DFT results

caesium hafnium iodide (No. 225) (biaxially strained by +1% in the (110) plane) was studied in PET-OMAD-S (machine-learned potential), where its lowest optical phonon at the zone centre (negative if imaginary) equals 12.90 cm⁻¹.
Within PBEsol, ScTiN2 (P4/mmm) (at 5 GPa) is found to have a lowest optical phonon at the zone centre (negative if imaginary) of 288.6 cm⁻¹.
Within PET-MAD-S 1.6 (machine-learned potential), ordered MgS0.5Se0.5 (No. 115) is found to have a lowest optical phonon at the zone centre (negative if imaginary) of 109.6 cm⁻¹.
Within MACE-MPA-0 (machine-learned potential), ZnVO2S (No. 123) is found to have a lowest optical phonon at the zone centre (negative if imaginary) of -171.2 cm⁻¹.
ZrO2 (P42/nmc) (+1.2% biaxial strain in the (001) plane) was studied in rigid-ion Morse (force field) (remark: doubtful), where its lowest optical phonon at the zone centre (negative if imaginary) equals 407.1 cm⁻¹.
Within PBEsol, GaY3N4 (P3m1) is found to have a lowest optical phonon at the zone centre (negative if imaginary) of 93.35 cm⁻¹.
Within PBE, a sheet of BiCl3 is found to have a lowest optical phonon at the zone centre (negative if imaginary) of 40.24 cm⁻¹.
Within MACE-MPA-0 (machine-learned potential), Sr2PbSnO6 (No. 123) is found to have a lowest optical phonon at the zone centre (negative if imaginary) of -79.38 cm⁻¹.
Within PET-OMat-S (machine-learned potential), Co3Cu3In2Bi2 (Pmm2) is found to have a lowest optical phonon at the zone centre (negative if imaginary) of 12.22 cm⁻¹.
Within SevenNet-0 (machine-learned potential), LiLaGeP2 (No. 47) is found to have a lowest optical phonon at the zone centre (negative if imaginary) of -105.5 cm⁻¹.
Within MACE-MPA-0 (machine-learned potential), RbYOSe (Pmm2) (remark: doubtful: it relaxed to a cell whose proportions differ from the given one's by over 8%) is found to have a lowest optical phonon at the zone centre (negative if imaginary) of 27.30 cm⁻¹.
Within SevenNet-0 (machine-learned potential), Zn3In2GeO8 (Cm) is found to have a lowest optical phonon at the zone centre (negative if imaginary) of 76.02 cm⁻¹.